First-principles data

Crystal, Space group, Case, Method, Result
monoclinic HgCu2GeTeS3, Cm, -, hybrid DFT (HSE06), calculated min. direct gap 0.88 eV
monoclinic Pd2Fe3SiSe12, C2/c, -, DFT (r2SCAN), largest local moment 3.02 Bohr magnetons; magnetization 0.00 T; magnitude of the spin polarisation P at the Fermi energy 0.00 %; min(E_non-FM) − EFM -148 meV per magnetic atom
LiZrSe2, I41/amd, -, "r2SCAN, for the best-conducting or the mean polarisation", first plasmon energy Ep (best-conducting or mean polarisation) 1.59 eV
rhombohedral Zr3MgY2Li2N7, R3m, spin-orbit: if heavy, "phonons alone in r2SCAN, at 300 K", "resistivity due to phonon scattering at 300 K, calculated with the r2SCAN functional and any correction for spin-orbit interaction 51.78 μΩ-cm; electron MFP at 300 K (r²SCAN, incl. SOC correction if any) 6.6 nm"
monoclinic TiLi2Se3, C2/m, -, r2SCAN+rVV10, cell volume per atom 19 Å^3/atom
rhombohedral Rh2GaScO6, R3, -, G0W0 with spin-orbit coupling, calculated electronic band gap 3.0 eV
gamma-magnesium silver antimonide, -, -, DFT (r2SCAN), bulk modulus 54 GPa
trigonal AlLaLiSbO6, P312, "temperature: 300, grain: 20", DFT (r2SCAN), c-axis κ_lat at 300 K from first-principles Boltzmann transport (r²SCAN) 4.46 W/(m K)